First-principles data

## CdO<sub>6</sub>Sn<sub>2</sub>Zn in R3, #146, shear strain of +4.5% between the [11-20] and [0001] directions
DFT (PBE) results
electron band mass: 0.16 mₑ